Computed values

Calculations on an O vacancy with added 2 F near the interface of amorphous Al2O3 on bixbyite In2O3(001) (4.7 Å into the bixbyite In2O3 from interface 1) with r²SCAN (remark: one site in one model; not checked against measurements) yield a binding energy (positive if bound) relative to 2 separate atoms of interstitial F 7.2 Å into the bixbyite In2O3 (Fermi level at the VBM of bixbyite In2O3) of 1.93 eV, a binding energy (positive if bound) relative to 2 separate atoms of interstitial F 7.2 Å into the bixbyite In2O3 (Fermi level at mid-gap of bixbyite In2O3) of 4.16 eV and a binding energy (positive if bound) relative to 2 separate atoms of interstitial F 7.2 Å into the bixbyite In2O3 (Fermi level at the CBM of bixbyite In2O3) of 4.16 eV.